Simulation summary

heavily doped InGaZnO$_{4}$ (R3m) in which 1.4×10²¹ lead atoms per cm³ replace 11.1% of the gallium atoms, crystal with Ga and Zn in separate layers, periodic array of neutral dopants, at the undoped r2SCAN lattice, no spin-orbit coupling by DFT-r2SCAN (remark: not checked against measurements; its carriers are neither clearly free nor bound) => calculated average position of the spin-majority impurity-derived gap band with respect to the valence band top 1.43 eV, calculated energy of the in-gap impurity band bottom in the majority-spin channel with respect to the valence band edge 0.92 eV, calculated top of the majority-spin in-gap impurity band relative to the VBM 1.54 eV, proportion of majority-spin in-gap impurity band states occupied by electrons 96 %, Pb site-projected character of the majority-spin impurity band (IB) within the bandgap 32 %, degree of localisation of the majority-spin in-gap impurity band on the atoms neighbouring Pb 46 %
amorphous Ga$_{2}$O$_{3}$, Ga atom (bonded to 5 O; 2.45 Å from the defect) at interstitial H (charge +1; as a hydroxyl; nearest metals Ga at 2.4 Å, Ga at 2.4 Å, Ga at 2.5 Å, Ga at 2.5 Å and Ga at 2.6 Å) by DFT-r2SCAN (remark: such values missed their lab check; a learned potential made the glass; the sign means little, as η is near 1) => ⁷¹Ga NMR quadrupolar coupling parameter C_Q 28.8 MHz, EFG asymmetry parameter η 0.93
non-crystalline ZrO$_{2}$ layer over a non-crystalline Al$_{2}$O$_{3}$ underlayer, O atom (bonded to 3 Zr at 2.07 to 2.19 Å; 1.6 Å from the defect's centre; 2.6 Å into the amorphous ZrO2 from the interface) at an O vacancy (charge +2; 4.1 Å into the amorphous ZrO2 from the interface) in a stack by HSE06 ΔSCF (remark: atoms' shifts narrowly missed their lab check; one small model of the interface; includes a wider rearrangement of the stack) => O 1s core-level shift with respect to the mean binding energy in the interior of a-ZrO$_{2}$ without the defect 0.63 eV
hydroxylated m-HfO$_{2}$($\bar{1}$11) surface with 2.3 nm⁻² terminal and 2.3 nm⁻² bridging OH, reaction O-H* + PCl3 → O-PCl2* + HCl (first ligand exchange), 1.31 nm² cell by rev-vdW-DF2//r²SCAN+rVV10 (remark: r2SCAN+rVV10 missed its lab check on barriers; the barrier may be largely the molecule's release from another site; the saddle covers only part of the step) => activation energy from the adsorbed state 0.63 eV, ΔE‡ relative to separated reactants -0.17 eV, overall barrier E$_{b}$ (biggest climb from any state to a downstream state, up to and including desorption) 0.94 eV
cubic Y$_{2}$O$_{3}$ (space group Ia$\bar{3}$), defect pair of Al incorporated on the Y sublattice and an O vacancy, charge +1, C1 symmetry, local vibrational mode: the only one, mainly a stretch of O-Al by RPBE at r²SCAN's lattice (remark: its lab check passed, but had no case like this; may lie within the host's longitudinal optical band) => vibrational frequency in the harmonic approximation 632 cm^-1
cubic WN (space group Pm$\bar{3}$m), O interstitial, O takes a site of N and pushes that atom out, under 1 bar each of H2O and H2, if no compound forms by RPBE on rescaled r²SCAN geometries (remark: not checked against measurements; the lowest interstitial has a host atom off its site, which may take a high barrier to reach; in the undisturbed crystal it would dissolve less, bind to vacancies much more strongly and perhaps move faster) => log10 of the oxygen solubility (atoms per host atom) at 100 °C -14.0, log10 of the oxygen solubility (atoms per host atom) at 400 °C -8.6, log10 of the oxygen solubility (atoms per host atom) at 800 °C -5.9
amorphous In-Zn oxide (In:Zn = 1:5), O atom (neighbours Zn at 1.89 Å (which has 3 O), Zn at 1.95 Å (4 O), Zn at 2.10 Å (5 O), In at 2.19 Å (5 O)), defect-free, quenched sample 6 by HSE06 ΔSCF on r²SCAN geometries (remark: not checked against measurements; a learned potential made the glass) => O 1s core-level binding energy shift relative to the O average in the defect-free film 0.11 eV
Ni(111) (clean surface), ordered monolayer of the carboxylic acid C12H25NO2 (R-COOH → RCOO* + ½ H2, R = 11-aminoundecyl), 5.5 molecules per nm², 2 per cell by rev-vdW-DF2 (remark: this kind of calculation missed its lab check) => height of the monolayer's topmost atom above that of the uncoated surface, excluding hydrogen atoms 16.7 Å
germanium (100)-(2×1) whose dimers each hold one SH and one hydrogen, with all SH on the same side of the row, etch step (*Ge)2(*GeH)Ge(SH) + HCl(g) → (*Ge)2GeCl(SH) + *GeH2 (HCl breaking the Ge-Ge dimer bond), at a site where one Ge atom starts bonded to S at 2.26, Ge at 2.45, Ge at 2.46, Ge at 2.50 Å, 1.28 nm² cell by RPBE//r²SCAN+rVV10 (remark: r2SCAN+rVV10 missed its lab check on barriers; a lower path may exist) => activation energy from the adsorbed state 1.59 eV, energy of the transition state relative to the isolated reactants 1.59 eV, activation energy of the reverse reaction 1.18 eV
zinc-blende ZnS (space group F-43m), Gd on Zn's site, in the growth that favours it most, with chemical potentials relative to the elements of -3 eV for Gd and 0 eV for Zn by r²SCAN with HSE06 band edges + a hydrogenic model with r²SCAN's band mass (remark: the guest's 4f shell is frozen; not checked against measurements) => E$_{form}$ at the VBM (q = 0) 2.95 eV
cubic SrTiO$_{3}$, Ge incorporated on the Ti sublattice by DFT-HSE06 => minimum Ge–O interatomic distance in charge state 0 1.92 Å, displacement of Ge from the lattice site in charge state 0 0.00 Å
amorphous Ga-Zn oxide (Ga:Zn = 1:5), O atom (bonded to 4 Zn; 2.94 Å from the defect) at an O vacancy holding one H (charge +1; as H on metal; the missing O was bonded to 5 Zn; nearest metals Zn at 1.9 Å, Zn at 2.3 Å, Zn at 2.3 Å, Zn at 2.4 Å and Zn at 2.7 Å) by HSE06 on r²SCAN geometries (remark: such values missed their lab check; a learned potential made the glass) => C_Q (e²qQ/h) of ¹⁷O -0.59 MHz
3C-GaP, defect pair of Mg incorporated on the Ga sublattice and Si incorporated on the Ga sublattice, charge 0, Cs symmetry by HSE06 at r²SCAN's lattice => average Si–P bond length (4 bonds of the defect Si, 64-site supercell, single k-point) 2.273 Å
amorphous In-Ga mixed oxide with a molar In-to-Ga ratio of 1:2, O atom (bonded to 1 In and 2 Ga; 3.84 Å from the defect) at an O vacancy holding two H (charge +2; as one H on metal and a hydroxyl; the missing O was bonded to 2 Ga; nearest metals Ga at 1.8 Å, Ga at 2.0 Å, Ga at 2.7 Å, In at 3.3 Å and In at 3.5 Å) by HSE06 on r²SCAN geometries (remark: such values missed their lab check; a learned potential made the glass) => C_Q (e²qQ/h) of ¹⁷O 5.47 MHz
reaction Ti(N(CH3)2)2Cl2* → Ti(N(CH3)2)2Cl* + Cl* on Si-terminated C54-TiSi2(111) precovered with 17.6 Ti per nm², 1.36 nm² cell by harmonic transition-state theory on optB88-vdW//rev-vdW-DF2 (remark: the same calculation in rev-vdW-DF2 missed its lab check on clean surfaces' barriers; the program warned about an electronic state; an adsorbed state may be short-lived; it may split as it lands; may be too fast, as any rise to the separated fragments isn't counted) => log10 of the forward rate constant in s⁻¹ at 200 °C 11.1, log10 of the forward rate constant in s⁻¹ at 300 °C 11.5, log10 of the forward rate constant in s⁻¹ at 400 °C 11.8
cubic RhSi (space group P2$_{1}$3), B20 structure, in tension along [111], other stresses relaxed by DFT-r2SCAN => interatomic distance of the most elongated Rh-Si neighbor pair at 0% strain in tension 2.527 Å, interatomic distance of the most elongated Rh-Si neighbor pair at 1% strain in tension 2.536 Å, interatomic distance of the most elongated Rh-Si neighbor pair at 2.5% strain in tension 2.552 Å, interatomic distance of the most elongated Rh-Si neighbor pair at 5% strain in tension 2.580 Å, interatomic distance of the most elongated Rh-Si neighbor pair at 7.5% strain in tension 2.621 Å, interatomic distance of the most elongated Rh-Si neighbor pair at 10% strain in tension 2.687 Å
HCl-mediated Al–O bond scission in the Al$_{2}$O$_{3}$ model cluster Al(OH)$_{2}$(H$_{2}$O)-OAl(OH)$_{2}$(H$_{2}$O) in water, 3 further explicit waters, etchant at 1 mol/L, its parts already together, a path on which the metal first binds the new group by ωB97M-V/SMD//B3LYP-D4 (remark: this method missed its lab check; includes the metal's uptake of water; the metal may hold too few waters; forms with a further bridge, which can be much lower, were left out) => relative electronic energy of TS1 (Al–Cl formation and H transfer, separated reactants set to zero) -108.4 kJ/mol, electronic energy of the product complex relative to the isolated reactants -101.5 kJ/mol
hydroxylated α-Al2O3(0001), with 15.3 bridging OH per nm², reaction O-Si(SiCl3)Cl2* + H2O → O-Si(SiCl3)Cl(OH)* + HCl (co-reactant's ligand exchange; following O-H* + Si2Cl6 → O-Si(SiCl3)Cl2* + HCl; the grafted Si is bonded to one O and two OH of the surface; SiCl3 = trichlorosilyl), 1.37 nm² cell by transition-state theory on RPBE//r²SCAN+rVV10 (remark: r2SCAN+rVV10 missed its lab check on barriers; the saddle may be that of another motion) => log10 of the number of barrier crossings per second per free site from the gas at 1 Torr and 100 °C 2.0, log10 of the number of barrier crossings per second per free site from the gas at 1 Torr and 200 °C 2.1, log10 of the number of barrier crossings per second per free site from the gas at 1 Torr and 300 °C 2.2, log10 of the number of barrier crossings per second per free site from the gas at 1 Torr and 400 °C 2.3, log10 of the rate constant (s⁻¹) for reaction from the adsorbed state at 100 °C 7.2, log10 of the rate constant (s⁻¹) for reaction from the adsorbed state at 200 °C 8.3
monoclinic ZrO2 (space group P21/c), vanadium (V, which isn't a vacancy) on Zr's site, charge -1, spin 1, about C1 symmetry, nucleus: O with 2 Zr at 2.03 to 2.11 Å and 1 V at 2.05 Å, 2.05 Å from the atom with the most spin by DFT-HSE06 => oxygen-17 hyperfine interaction tensor eigenvalue closest to zero 1.03 MHz, ¹⁷O A-tensor eigenvalue of intermediate magnitude 3.53 MHz, oxygen-17 hyperfine interaction tensor eigenvalue farthest from zero 6.15 MHz, core-polarization contribution to the ¹⁷O isotropic hyperfine coupling constant 0.41 MHz
atomic Cl adsorbed on Si-terminated TaSi2(10-12) precovered with 7.9 Br per nm², 1.53 nm² cell by rev-vdW-DF2 (remark: the surface itself rearranges; the layer rearranges into a lower form than its reference; may include a further rebuilding of the surface) => q$_{Bader}$(ads) -0.71 e, adsorption-induced work function change -0.10 eV, highest harmonic vibrational frequency of the adsorbate 289 cm^-1
H-terminated Si(110) (apart from the reaction site), band of the Ge-Cl stretch of Cl bonded to Ge (one mode per cell) at the reacting site after the step SiHCl3(g) → SiHCl2* + Cl* (at two bonded surface atoms (bare Ge and bare Ge)), 1.3 nm² cell by r²SCAN+rVV10 (remark: the product may have lower forms) => vibrational frequency in the harmonic approximation 366 cm^-1, harmonic wavenumber ν̃ of the deuterated analogue (D instead of H) 363 cm^-1
gas-phase abstraction reaction of O atoms with Ga(CH$_{3}$)$_{3}$ to give Ga(CH$_{2}$)(CH$_{3}$)$_{2}$ and OH by ωB97X-D3(BJ) => Δ‡S at 298 K and 1 bar (triplet path, vs. separated reactants) -107.4 J/(mol K), vibrational zero-point energy of the triplet transition state relative to that of the isolated reactants -15.5 kJ/mol
In-Ga-Zn oxide (amorphous, 10:1:1 metal atomic ratio), In atom (bonded to 5 O at 2.09 to 2.31 Å), defect-free, quenched sample 5 by r²SCAN with semicore states (remark: such values missed their lab check, which had only other elements; a learned potential made the glass) => ¹¹⁵In NQCC (C_Q) 264 MHz
hexagonal MoC (space group P$\bar{6}$m2), Pt impurity, rich limits set by the pure elements or spontaneous vacancies, ignoring other compounds by PBEsol on r²SCAN geometries (remark: the same calculation in r2SCAN missed its lab check; this route is in doubt) => Q (V_C mechanism, equilibrium, Mo-rich, from the most stable site) 7.71 eV, activation energy for C-vacancy-mediated diffusion at equilibrium under C-rich conditions, referenced to the most stable site 9.05 eV